Task: estimate the r2SCAN on HSE06 geometries result for a nearest-neighbor Hf_{Zr}–La_{Zr} pair in monoclinic zirconia (P2₁/c, No. 14) (charge 0, spin 1/2, about C1 symmetry, nucleus: Zr with 7 O at 2.01 to 2.35 Å, 2.12 Å from the atom with the most spin) (remark: a lower, rearranged state exists; the isotropic part is numerically unsure by about 3 MHz; the isotropic part lacks core polarization; in a test radical the isotropic part was over 25% off the all-electron value).
Answer: isotropic hyperfine parameter a for zirconium-91 11.6 MHz